Computed values

Calculations on InNHF (space group P2₁) with an optimally tuned hybrid with spin-orbit coupling yield a theoretical band gap of 3.28 eV.
With r2SCAN, we obtain for Sc3Sb2 (space group P4/nmm) a theoretical band gap of 0.00 eV.